Computed values

compound; system; method; remark; result
NH₂/NH-terminated amorphous Si₃N₄ (4.3 NH₂/nm², 4.3 NH/nm²); "reaction [CH3O3S]* + Ru(tmm)(CO)3 → [CH3O3S]Ru(tmm)(CO)2* + CO (Ru(tmm)(CO)3 = tricarbonyl(trimethylenemethane)ruthenium) at a full inhibitor layer of methanesulfonic acid (bound by MeSO3H + NH2* → CH3SO3* + NH3; 3.4 per nm²), less one molecule per cell,, at a gas pressure of 10 Pa, in a 1.16 nm² simulation cell"; transition-state theory on rev-vdW-DF2//r2SCAN+rVV10; "not checked against measurements; an unconfirmed saddle; its edge-sharing tetrahedra may be unusually reactive; one patch of a glass that a learned potential made; the slab has a lower form; with estimated vibrations"; "log10(net TOF / s⁻¹) at 150 °C, without competing reactions -16.6; log10(net TOF / s⁻¹) at 250 °C, without competing reactions -13.5; log10(net TOF / s⁻¹) at 350 °C, without competing reactions -11.3"
dried amorphous SiO2, with strained, exposed Si and 1.4 free OH per nm²; "reaction C4H9S* → C4H8 + SH* at a full inhibitor layer of butanethiol (bound by BuSH → C4H9S* + H*; 0.7 per nm²), 1.45 nm² cell"; transition-state theory on rev-vdW-DF2//r2SCAN+rVV10; "r2SCAN+rVV10 missed its lab check on layers' densities and losses; one patch of a glass that a learned potential made; the slab has a lower form"; "log10(net TOF / s⁻¹) at 150 °C, without competing reactions -11.7; log10(net TOF / s⁻¹) at 250 °C, without competing reactions -6.7; log10(net TOF / s⁻¹) at 350 °C, without competing reactions -3.3; log10(net TOF / s⁻¹) at 450 °C, without competing reactions -0.8"